Q: What does HISS give for a Fe_Al center in α-alumina (net spin 4 μB at charge -1 and 3 μB at charge -2) (remark: such values missed their lab check)?
A: The vertical absorption energy for exciting an electron from the defect at charge -2 to the conduction band is 2.47 eV, the Eem^vert (h⁺ capture, initial q = -2) is 6.98 eV and the E_opt (vertical), hole photoionization to the valence band from charge -1 is 9.41 eV.

Task: estimate the r²SCAN result for F on C's site next to a vacancy of Si in 4H-SiC in P63mc (on the hexagonal site of C and the quasi-cubic site of Si, net spin 0 μB at charge -1 and 1 μB at charge -2, in a metastable form at charge -2) (remark: a lower electronic state was found; such energies were too low in their lab check).
Answer: vertical absorption energy for exciting an electron from the defect at charge -2 to the conduction band 0.92 eV and Eem^vert (h⁺ capture, initial q = -2) 1.69 eV

Task: estimate the r²SCAN result for the (F_O + v_O) complex in monoclinic hafnium oxide in P2_1/c (on the O site with 4 Hf neighbours at a mean 2.20 Å and the O site with 3 Hf neighbours at a mean 2.08 Å, net spin 0 μB at charge -1 and 1 μB at charge -2) (remark: a lower electronic state was found; one charge would lose its carrier to a band; such energies were too low in their lab check).
Answer: vertical absorption energy for exciting an electron from the defect at charge -2 to the conduction band 0.54 eV

Q: What does r²SCAN give for a B_i center in diamond cubic silicon in Fd-3m (net spin 1 μB at charge 0 and 0 μB at charge -1) (remark: one charge is never the lowest (negative U); such energies were too low in their lab check)?
A: The vertical absorption energy for exciting an electron from the defect at charge -1 to the conduction band is 0.40 eV, the Eem^vert (h⁺ capture, initial q = -1) is 0.37 eV and the E_opt (vertical), hole photoionization to the valence band from charge 0 is 0.77 eV.

Q: What does HSE06 give for a H_i center in monoclinic zirconia (net spin 1 μB at charge 0 and 0 μB at charge -1, in a metastable form at charge -1) (remark: one charge is never the lowest (negative U); a lower electronic state was found; such energies were too low in their lab check)?
A: The vertical absorption energy for exciting an electron from the defect at charge -1 to the conduction band is 0.72 eV.

Task: estimate the HSE06 result for a Sb_Ga center in wurtzite gallium nitride in P6_3mc (net spin 0 μB at charge +2 and 1 μB at charge +1) (remark: such energies were too low in their lab check).
Answer: vertical absorption energy for exciting an electron from the defect at charge +1 to the conduction band 1.44 eV and Eem^vert (h⁺ capture, initial q = +1) 1.77 eV

Q: What does HSE06 give for a Co_Hf center in ordered Hf0.5Zr0.5O2 in Pc (net spin 5 μB at charge 0 and 4 μB at charge -1) (remark: the same atoms are lower as another defect; the host also self-traps holes; such energies were too low in their lab check)?
A: The E_opt (vertical), hole photoionization to the valence band from charge 0 is 2.17 eV.

Task: estimate the DD-r2SCAN result for a v_La center in hexagonal lanthanum oxide (net spin 1 μB at charge -2 and 0 μB at charge -3) (remark: one charge is never the lowest (negative U); the host also self-traps holes; such values missed their lab check).
Answer: E_opt (vertical), hole photoionization to the valence band from charge -2 2.88 eV

Task: estimate the r²SCAN result for the (P_Si + v_O) complex in α-quartz silica in P3_221 (net spin 1 μB at charge 0 and 0 μB at charge -1, in a metastable form at charge -1) (remark: such energies were too low in their lab check).
Answer: vertical absorption energy for exciting an electron from the defect at charge -1 to the conduction band 2.68 eV and Eem^vert (h⁺ capture, initial q = -1) 3.93 eV

Q: What does HSE06 give for the (v_Si + F_i) complex in zinc-blende Si0.5Ge0.5 in F-43m (an ordered alloy, net spin 2 μB at charge -1 and 1 μB at charge -2) (remark: the same atoms are lower as another defect; the spin is unsure; such energies were too low in their lab check)?
A: The vertical absorption energy for exciting an electron from the defect at charge -2 to the conduction band is 0.23 eV and the Eem^vert (h⁺ capture, initial q = -2) is 0.86 eV.

Q: What does r²SCAN give for Li on Zn's site next to a vacancy of O in InGaZnO4 in P2/m (with its cations ordered, on the O site with 3 In + 1 Zn neighbours at a mean 2.12 Å, net spin 1 μB at charge 0 and 0 μB at charge -1) (remark: one charge is never the lowest (negative U); one charge would lose its carrier to a band; such energies were too low in their lab check)?
A: The vertical absorption energy for exciting an electron from the defect at charge -1 to the conduction band is 0.75 eV and the Eem^vert (h⁺ capture, initial q = -1) is 1.04 eV.

Task: estimate the HSE06 result for a Se_N center in beta-silicon nitride (on the N site with 3 Si neighbours at a mean 1.74 Å, net spin 0 μB at charge +1 and 1 μB at charge 0, in a metastable form at charge 0) (remark: one charge is never the lowest (negative U); such energies were too low in their lab check).
Answer: vertical absorption energy for exciting an electron from the defect at charge 0 to the conduction band 2.94 eV and Eem^vert (h⁺ capture, initial q = 0) 2.83 eV